Q: What does CHGNet 0.3.0 (machine-learned potential) give for hcp Ru (P63/mmc) (+1% biaxial strain parallel to (0001))?
A: The energy relative to the unstrained structure is 2.932 meV per atom and the mean biaxial stress (tension positive) is 3.702 GPa.

Task: estimate the MACE-MPA-0+D3(BJ) (machine-learned potential) result for ordered Sc0.5Al0.5N (C2/m) (-1.6% biaxial strain parallel to (010)).
Answer: energy relative to the unstrained structure 8.193 meV per atom and mean biaxial stress (tension positive) -8.504 GPa

Task: estimate the PET-MAD-S 1.6 (machine-learned potential) result for antifluorite Li2Te (Fm-3m) (+0.75% uniaxial strain along [001]).
Answer: energy relative to the unstrained structure 0.181 meV per atom and uniaxial stress σ (positive in tension) 0.316 GPa

Q: What does MACE-MPA-0+D3(BJ) (machine-learned potential) give for Ge2SiN4 (I-42d) (under uniaxial strain of +1.5% in the [100] direction)?
A: The energy relative to the unstrained structure is 1.430 meV per atom and the uniaxial stress σ (positive in tension) is 2.835 GPa.

Task: estimate the MACE-MPA-0 (machine-learned potential) result for a two-dimensional crystal of CoSb2Te4 (both in-plane lattice constants changed by -1.5%).
Answer: energy relative to the unstrained structure 2.554 meV per atom and average in-plane stress (tensile positive) -1.334 N/m

Task: estimate the PET-OMat-S+D3(BJ) (machine-learned potential) result for titanium vanadium oxide (TiVO3) (R3c) (+2% biaxial strain parallel to (10-10)).
Answer: energy relative to the unstrained structure 6.449 meV per atom and mean biaxial stress (tension positive) 4.932 GPa

Task: estimate the r2SCAN result for pyrochlore La2Ti2O7 (+2% biaxial strain parallel to (001)).
Answer: energy relative to the unstrained structure 9.951 meV per atom and mean biaxial stress (tension positive) 6.053 GPa

Task: estimate the PET-OMAD-S (machine-learned potential) result for Cd4SSe2Te (Pmm2) (+1% uniaxial strain along [010]).
Answer: energy relative to the unstrained structure 0.423 meV per atom and uniaxial stress σ (positive in tension) 0.469 GPa

Q: What does MACE-MPA-0+D3(BJ) (machine-learned potential) give for magnesium zinc oxide (Mg5Zn2O7) (C2/m) (+1.5% biaxial strain parallel to (100))?
A: The energy relative to the unstrained structure is 4.436 meV per atom and the mean biaxial stress (tension positive) is 4.872 GPa.

Task: estimate the PBE result for hafnium titanium nitride (HfTiN) (Pmn21) (under uniaxial strain of +3.6% in the [010] direction, other dimensions fixed).
Answer: energy relative to the unstrained structure 14.63 meV per atom and uniaxial stress σ (positive in tension) 9.173 GPa

Task: estimate the MEAM (force field) result for MnFeNi6 (P4/mmm) (-1.5% biaxial strain in the (110) plane).
Answer: energy relative to the unstrained structure 5.319 meV per atom and mean biaxial stress (tension positive) -5.112 GPa

Task: estimate the PET-OMat-S (machine-learned potential) result for the Cu-In-Au-Sn compound CuIn4AuSn4 (C2) (+1.5% biaxial strain parallel to (001)).
Answer: energy relative to the unstrained structure 2.388 meV per atom and mean biaxial stress (tension positive) 0.984 GPa

Q: What does SevenNet-0 (machine-learned potential) give for MnGeN2 (P3m1) (-2% biaxial strain parallel to (0001)) (remark: not the ground state)?
A: The energy relative to the unstrained structure is 3.717 meV per atom and the mean biaxial stress (tension positive) is -2.401 GPa.

Task: estimate the SevenNet-l3i5 (machine-learned potential) result for cesium zinc chloride (Cs3ZnCl5) (I4/mcm) (under uniaxial strain of +1.5% in the [100] direction, other dimensions fixed).
Answer: energy relative to the unstrained structure 0.392 meV per atom and uniaxial stress σ (positive in tension) 0.221 GPa

Task: estimate the PET-OMat-S+D3(BJ) (machine-learned potential) result for HgCdC2O6 (R-3) (+4.5% biaxial strain parallel to (0001)).
Answer: energy relative to the unstrained structure 21.17 meV per atom and mean biaxial stress (tension positive) 6.344 GPa

Task: estimate the PET-OMat-S (machine-learned potential) result for the Ti-Fe-Co compound TiFe3Co2 (Cmmm) (-2% biaxial strain parallel to (010)).
Answer: energy relative to the unstrained structure 9.048 meV per atom and mean biaxial stress (tension positive) -6.304 GPa

Q: What does MACE-MPA-0 (machine-learned potential) give for the Mn-Co compound MnCo7 (Cmm2) (under uniaxial strain of +1% in the [100] direction)?
A: The energy relative to the unstrained structure is 0.671 meV per atom and the uniaxial stress σ (positive in tension) is 1.921 GPa.

Task: estimate the PBE result for thallium tin chloride (Tl2SnCl6) (Fm-3m) (+0.8% biaxial strain parallel to (110)).
Answer: energy relative to the unstrained structure 0.241 meV per atom and mean biaxial stress (tension positive) 0.166 GPa

Q: What does PET-OMat-S (machine-learned potential) give for w-AlN (under uniaxial strain of +0.8% in the [0001] direction)?
A: The energy relative to the unstrained structure is 0.672 meV per atom and the uniaxial stress σ (positive in tension) is 2.630 GPa.

Task: estimate the SevenNet-l3i5+D3(BJ) (machine-learned potential) result for Ti3SiO8 (Cmmm) ([010], [100] shear strain component = +1.2%).
Answer: energy relative to the unstrained structure 0.219 meV per atom and shear stress σs 0.594 GPa

Q: What does GFN1-xTB (tight binding) give for In3GaN3As (P3m1) (-1% biaxial strain in the (11-20) plane)?
A: The energy relative to the unstrained structure is 1.377 meV per atom and the mean biaxial stress (tension positive) is -1.234 GPa.

Task: estimate the LAK result for MgGeN2 (R3m) (-1% biaxial strain parallel to (0001)).
Answer: energy relative to the unstrained structure 2.919 meV per atom and mean biaxial stress (tension positive) -3.747 GPa

Q: What does LDA give for stannite-type Cu2ZnSnSe4 (under uniaxial strain of -1% in the [001] direction)?
A: The energy relative to the unstrained structure is 0.334 meV per atom and the uniaxial stress σ (positive in tension) is -0.479 GPa.

Q: What does PET-OMat-S (machine-learned potential) give for the Ru-Rh compound Ru2Rh (Cmcm) (under uniaxial strain of -2.4% in the [100] direction, other dimensions fixed)?
A: The energy relative to the unstrained structure is 12.97 meV per atom and the uniaxial stress σ (positive in tension) is -13.15 GPa.

Q: What does WC give for Sn2CSi5 (Cmm2) (under uniaxial strain of -2% in the [100] direction) (remark: doubtful)?
A: The energy relative to the unstrained structure is 2.499 meV per atom.

Q: What does SevenNet-0 (machine-learned potential) give for Ga4AlP5 (Cm) (+2% biaxial strain in the (001) plane)?
A: The energy relative to the unstrained structure is 5.608 meV per atom and the mean biaxial stress (tension positive) is 2.209 GPa.

Q: What does Tersoff (force field) give for Ge7Si5 (Cm) (-1.2% biaxial strain in the (001) plane)?
A: The energy relative to the unstrained structure is 3.365 meV per atom and the mean biaxial stress (tension positive) is -2.116 GPa.

Task: estimate the r2SCAN result for CsKGe2Br6 (Pm) (under uniaxial strain of -1% in the [100] direction).
Answer: energy relative to the unstrained structure 0.207 meV per atom and uniaxial stress σ (positive in tension) -0.164 GPa

Q: What does PBEsol give for In2SbCl (Pmn21) (under uniaxial strain of +2% in the [010] direction, other dimensions fixed)?
A: The energy relative to the unstrained structure is 1.700 meV per atom and the uniaxial stress σ (positive in tension) is 0.927 GPa.

Task: estimate the PBEsol result for α-Si3N4 (P31c) (-1.5% uniaxial strain along [0001], other dimensions held).
Answer: energy relative to the unstrained structure 3.447 meV per atom and uniaxial stress σ (positive in tension) -6.815 GPa

Q: What does PET-OMAD-S (machine-learned potential) give for fluorite-type CoSi2 (Fm-3m) (-1.5% biaxial strain in the (111) plane)?
A: The energy relative to the unstrained structure is 6.273 meV per atom and the mean biaxial stress (tension positive) is -5.078 GPa.

Q: What does SevenNet-l3i5 (machine-learned potential) give for ordered Hf0.5Zr0.5O2 (I41/a) (under uniaxial strain of +1% in the [001] direction)?
A: The energy relative to the unstrained structure is 0.822 meV per atom and the uniaxial stress σ (positive in tension) is 2.246 GPa.